RbCrVCl6 (P-31c), +1.5% biaxial strain in the (0001) plane
functional: DFT (r2SCAN)
highest spin magnetic moment among all atomic sites: 3.124 μ_B
E_strained − E_unstrained: 1.976 meV per atom
direction-averaged in-plane stress σip (positive for tension): 0.804 GPa

Cu2Co2In3Sn (Pmm2, #25)
functional: DFT-PBEsol
volume per atom: 17 A^3/atom

Ag2CdSnTeS2Se (Cm, #8), under uniaxial strain of +1.2% in the [010] direction
functional: SOGGA
E_strained − E_unstrained: 0.416 meV per atom
uniaxial stress σ (positive in tension): 0.460 GPa

Zr2AlC MAX phase (P63/mmc, #194)
functional: DFT (r2SCAN)
c33: 240.6 GPa
c44: 95.00 GPa
VRH Poisson's ratio: 0.198
polycrystalline longitudinal sound velocity: 7.049 km/s
vt (polycrystal): 4.324 km/s
Debye temperature from elastic constants: 548.3 K